When tetragonal Y2IrAl8 (#123) is calculated with r2SCAN meta-GGA, the absorption of a small sphere in water (400 to 700 nm) is 12 μm²/μm³ and the absorption of a small sphere in water (700 to 1350 nm) is 5.1 μm²/μm³.

When Ba4Ga4Al (P42/n) is calculated with r2SCAN meta-GGA, the highest NQR line (Ga) is 8.70 MHz and the field gradient's asymmetry (Al) is 0.00.

We ran r2SCAN meta-GGA on Sillén-type BaBiO2Br (#63) and found that its calculated least direct gap is 3.67 eV and its calculated band gap with spin-orbit coupling is 3.29 eV.

When orthorhombic Sc3Zn8 (#71) is calculated with r2SCAN meta-GGA, the states at the Fermi level is 0.48 per eV per atom.